Simulation summary

PBEsol ΔSCF on r²SCAN+rVV10 geometries run on (101)-oriented α-cristobalite SiO2 with a single-silanol surface concentration of 4.9 × 10¹⁴ cm⁻², surface O atom (bonded to H, and to Si of the adsorbate; accepting an H bond from O, donating an H bond to O; 0.8 Å above the adsorbate-free surface's top heavy atom) beside reacted SiCl2 (turned into Cl2HOSi (with OH from the slab, on Si)), adsorbate coverage of 0.61 per nm² (remark: its lab check passed, but had no case like this; other products may be lower) finished: O 1s core ionization energy (relative to the vacuum level of the surface with no adsorbate, calibrated using one experimental peak) = 538.20 eV, binding energy offset of the oxygen 1s photoemission peak from the substrate's own peak = 0.26 eV
r²SCAN-D4//PBE0-D3(BJ) run on gas-phase reaction SnMe3(GeH3) → SnMe3 + GeH3 finished: reaction enthalpy for bond cleavage at 298 K = 254.9 kJ mol⁻¹
DFT-LDA run on scandium-doped wurtzite Zn0.67Mg0.33O (4.17% of the cation sites) with 2.08% compensating cation vacancies, fully relaxed Zn29Mg16Sc2O48 supercell, one special quasi-random structure (remark: the same calculation in r2SCAN+rVV10 missed its lab check) finished: high-frequency dielectric constant perpendicular to the c axis = 3.92, ε∞ (E ∥ c) = 4.02
r2SCAN meta-GGA run on C (Fd-3m), interstitial boron atom, in the energetically most favorable arrangement on its migration route (remark: this method missed its lab check) finished: lowest principal value of the elastic dipole tensor for q = -1, EF = E_VBM (positive = expansive) = 20.4 eV, intermediate principal value of the force dipole tensor (elastic dipole, positive for dilation of the crystal) in the -1 charge state, EF at the valence band top = 21.1 eV, highest principal component of the elastic dipole tensor, P_max (charge state -1, Fermi level at the valence band maximum, positive for expansion of the host) = 65.5 eV
RPBE on rescaled r²SCAN geometries run on Ni2Si (nickel silicide) (Pnma), one F atom captured by the Ni monovacancy, energetically most favorable Ni site, F adjacent to 1 Si (remark: not checked against measurements) finished: interstitial F–vacancy binding energy without zero-point correction (positive = attractive) = 1.90 eV, trapping energy of interstitial fluorine at the vacancy (positive if trapping is favourable, including r2SCAN zero-point energy) = 1.91 eV
ωB97M-V//ωB97X-D3(BJ) run on gaseous In(NEt2), name: (diethylamido)indium (remark: not checked against measurements) finished: AEA = 0.06 eV
ωB97M-V//ωB97X-D3(BJ) run on gas-phase dissociative electron attachment e⁻ + Ru(allyl)I → Ru(allyl) + I⁻ (remark: not checked against measurements) finished: thermochemical reaction threshold ΔE(0 K) = -0.04 eV
RPBE run on 5-atom Al nucleus on a W(110) substrate, unreacted on the surface (remark: the same calculation in r2SCAN+rVV10 missed its lab check) finished: energy of the heaped or upright form less the flat-lying form = 0.77 eV
DD-r²SCAN run on m-HfO2, tellurium incorporated on the oxygen sublattice, on O bonded to 4 Hf at 2.20 Å on average, magnetization 1 μB per cell at charge +3 and 0 μB per cell at charge +2, not the lowest-energy form at charge +2 (remark: it has rearranged away from the named sites; one charge is never the lowest (negative U); the host also self-traps holes; such values missed their lab check) finished: PL band width W(0 K) for hole capture by the +2 state = 0.49 eV
HSE06 hybrid DFT run on bixbyite In2O3 (Ia-3), Ca on In's site, charge +1, spin 1, on the In site with 6 O at a mean 2.18 Å, about Ci symmetry, nucleus: In with 6 O at 2.12 to 2.32 Å, 4.81 Å from the atom with the most spin, mean of 2 alike (remark: a lower, rearranged state exists) finished: CQ(¹¹⁵In) = -91.8 MHz, asymmetry parameter η = 0.81, integrated spin magnetization in the atom's Voronoi volume = -0.001 electrons, site-projected net spin of s character (PAW sphere) = -0.002 electrons, l = 1 component of the spin population in the atom's PAW sphere = -0.001 electrons, d-orbital spin population in the atom's PAW sphere = 0.002 electrons
rev-vdW-DF2 run on gaseous Ti(C4H9Se)2(C5H5)2 (C4H9Se has SMILES CC(C)(C)[Se-]), from the crystal with space group C2/c, 2 formula units per primitive cell, an ordered model of a disordered crystal finished: molecular dipole moment = 1.77 D, lowest harmonic wavenumber = 35 1/cm, average titanium–selenium bond length = 2.545 Å, average titanium–carbon bond length = 2.399 Å
RPBE run on a single Rh adatom at a B step (with a triangular microfacet), with Mn in every second site of its edge, of Rh(111) (remark: the same calculation in r2SCAN+rVV10 missed its lab check on metal adatoms; the adatom is metastable, as it's lower once it enters or rearranges the surface; the added element's arrangement is assumed) finished: adsorption energy at the step foot, relative to the free atom (negative = bound) = -4.421 eV
ωB97X-D3(BJ) run on transition state of the gas-phase reaction Hf(CH3)2Cp2 + C6H5OH → Hf(OC6H5)(CH3)2Cp + CpH, singlet path; second reactant: a molecular model of a phenolic hydroxyl; surface modeled: an oxidised carbon mask, or a resist finished: r_H–C (forming bond) = 1.40 Å, H–C Mayer bond order (forming bond) = 0.47
scalar-relativistic ωB97M-V run on Ne–Zn pair (neutral atoms, isolated), classical trajectories on the repulsive branch of the lowest potential curve found, at the stated c.m. energy (remark: not checked against measurements) finished: transport cross section at 100 eV = 2.67 Å², transport cross section at 300 eV = 1.54 Å², transport cross section at 1000 eV = 0.722 Å², transport cross section at 3000 eV = 0.331 Å²
optB88-vdW//rev-vdW-DF2 run on HCOOH(ads) → CHOH(ads) + O(ads) on Ir(111) at a F precoverage of 11.6 nm⁻², 1.03 nm² surface supercell (remark: not checked against measurements) finished: reaction energy for separately adsorbed reactants and products = 0.40 eV
LAK + Boltzmann transport with a constant relaxation time run on Hf5Si3 (P63/mcm), r2SCAN structure (remark: the same calculation in r2SCAN missed its lab check on Hall coefficients for a constant mean free path; the mean Hall coefficient's sign depends on the scattering that is assumed) finished: ordinary RH at 295 K (H ∥ a, low-field limit, negative if electron-like) = -0.886 ×10⁻¹⁰ m³/C, ordinary weak-field Hall coefficient at 295 K with the field along the c axis (negative for electron-like carriers) = 6.21 ×10⁻¹⁰ m³/C, ordinary Hall coefficient R0 in the weak-field limit at 295 K, averaged over directions (negative for electron-like carriers) = 1.48 ×10⁻¹⁰ m³/C
HSE06-D3(BJ)//r²SCAN+rVV10 run on β-Si3N4(0001) with 6.0 × 10¹⁴ NH2/cm² and 6.0 × 10¹⁴ NH/cm², etch step (*N)2HfF2 + HCl(g) → (*N)HfClF2 + *NH (HCl breaking the Hf-N back bond; once the site has reacted with 1 HF; Hf in place of the reacting Si atom; the site also has a dative bond to *NH; the site also has a dative bond to *NH2), 1.50 nm² supercell finished: theoretical band gap of the thin slab before the reaction step, including surface states = 4.52 eV, E_HOMO − E_vac of the slab before reaction = -5.33 eV, energy of the lowest unoccupied state of the initial slab, referenced to vacuum = -0.81 eV
r²SCAN+rVV10 run on wurtzite ZnO with 16.7% Na and 16.7% Al on the cation sublattice, fully relaxed Zn32Na8Al8O48 supercell, one special quasi-random structure finished: average Bader charge of Zn = 1.28 e, average Bader charge of Na = 0.85 e, average Bader charge of Al = 2.56 e, average Bader charge of O = -1.42 e
r²SCAN+rVV10 run on ZrCl4 adsorbed on AlN(0001), with NH2 on three in four of the top Al atoms and NH3 on the rest, coverage 1.00 per nm², intact (remark: not checked against measurements; the slab has an unscreened polarization field) finished: Ead (negative values indicate attraction to the surface) = -1.73 eV
HSE06 hybrid DFT run on a-Al2O3-coated a-SiO2, O atom (bonded to 3 Al at 1.75 to 1.81 Å; 1.8 Å into the amorphous Al2O3 from the interface) in a stack (remark: one small model of the interface) finished: ground-state IAO charge of O = -0.91 e
HSE06 hybrid DFT run on complex of one oxygen vacancy and one added nitrogen atom near the boundary between an amorphous Al2O3 film and bixbyite-phase In2O3(001), 2.4 Å from interface 1, on the bixbyite In2O3 side (remark: one site in one model; this method missed its lab check) finished: isotropic 14N hyperfine splitting constant of the atom bearing the most spin density, in the +2 charge state = 32.4 MHz
PBEsol ΔSCF on r²SCAN+rVV10 geometries run on bare RuAl (110) substrate, surface Ru atom (bonded to 6 Al and 4 Ru, and to 2 C and Ru of the adsorbate; 0.2 Å above the adsorbate-free surface's top heavy atom) beside reacted Ru(EtCp)2 (split into C14H17Ru (on Al and Ru) and H (on Ru)), adsorbate coverage of 1.00 per nm² (remark: its lab check passed, but had no case like this; its calibration, in a metal, may not carry over; other products may be lower) finished: EB(Ru 3d5/2) (EF = 0, calibrated to one experimental line) = 279.14 eV
LAK on r²SCAN geometries run on amorphous oxide with a metal composition of In:Ga:Zn = 1:3:6, O atom (bonded to 1 Ga and 4 Zn at 1.84 to 2.49 Å), quenched sample no. 2, free of defects (remark: such values missed their lab check; a learned potential made the glass; the sign means little, as η is near 1) finished: electric quadrupole coupling constant C_Q of the O-17 nucleus = 2.54 MHz
rev-vdW-DF2 run on Al/Rh-terminated RhAl(110) with one Rh atom 4.3 Å below the surface replaced by Cu finished: height h of Cu above the top atoms of the bare surface = -4.31 Å, Cu offset from the lattice site = 0.03 Å, d_min(Cu–Al) = 2.60 Å, d_min(Cu–Rh) = 2.91 Å, Bader net atomic charge Q(Cu) = -0.72 e, maximum host-atom displacement = 0.03 Å
rev-vdW-DF2 run on gaseous Dy(iPr-guan)3, from the crystal with space group P-1, 2 formula units per primitive cell finished: molecular dipole moment = 0.03 D, lowest harmonic wavenumber = 31 1/cm, average dysprosium–nitrogen bond length = 2.381 Å
rev-vdW-DF2 with HSE06 band edges run on HfSiO4 (I41/amd), Ru on Hf's site, with the pure elements as reservoirs (remark: not checked against measurements) finished: defect formation energy with EF halfway between the VBM and CBM = 11.12 eV, stable charge state q at midgap EF = -1 e
r2SCAN meta-GGA run on Mo (Im-3m), stretched equally in all directions within (100), thickness unconstrained finished: relative volume change at 9% biaxial strain = 11.1 %, relative volume change at 9.5% biaxial strain = 10.9 %, relative volume change at 10% biaxial strain = 9.8 %
r²SCAN+rVV10 run on non-polar orthorhombic (Pbcn) HfO2 with Ce on 12.5% of the cation sites, with the dopants filling adjacent cation planes in turn, normal to the polar phase's b axis, stress-free, Hf28Ce4O64 cell finished: average Bader charge of Ce = 2.44 e, average Bader charge of Hf = 2.73 e, average Bader charge of O = -1.35 e
r2SCAN meta-GGA run on sapphire (Al2O3), gallium–hydrogen complex (Ga(Al)–H(i)), defect charge of +1 finished: average Bader charge of 2 O atoms 2.6 Å from the defect center (lower-valued of 2 types at that distance) = -1.67 e, Bader charge of one O atom 2.6 Å from the defect center (higher value of the 2 types at that distance) = -1.56 e, QTAIM charge of a single Al atom 2.7 Å away from the defect centre = 2.52 e, QTAIM charge of a single O atom 3.2 Å away from the defect centre = -1.56 e, average partial charge from Bader analysis of 2 oxygen atoms 3.4 Å away from the defect center = -1.68 e, QTAIM charge of a single Al atom 3.8 Å away from the defect centre = 2.52 e
a collision-limit estimate on ωB97M-V//PBE0-D3(BJ) run on the gas-phase reaction CCl2 → CCl + Cl (remark: not checked against measurements) finished: log10 k∞ (s⁻¹), upper bound, 200 °C = -19.8, log10 k∞ (s⁻¹), upper bound, 300 °C = -13.5, log10 k∞ (s⁻¹), upper bound, 400 °C = -9.0
HSE06 hybrid DFT run on wurtzite Al0.67Sc0.33N with Mg on 12.5% of the cation sites and compensating vacancies on 4.17% of the N sites, stress-free, one quasi-random Al26Sc16Mg6N46 cell, single domain (remark: not checked against measurements) finished: stress-form piezoelectric constant (e33) = 2.75 C/m2, stress-form piezoelectric constant (e31) = -0.62 C/m2, stress-form piezoelectric constant (e15) = -0.23 C/m2, clamped-film piezoelectric coefficient e31,f = -2.70 C/m2
r²SCAN+rVV10 run on near-interface oxygen vacancy in a-Al2O3/a-InGaZn4O7, 6.7 Å into the amorphous InGaZn4O7 from interface 2, total charge 0, reaction: the O vacancy + H2 → 2 H on its cations (remark: one path at one site in one model; not checked against measurements) finished: ΔEIS vs. neutral site + H2(g) = 0.52 eV, apparent activation energy relative to the separated neutral site and gas-phase H2 = 1.28 eV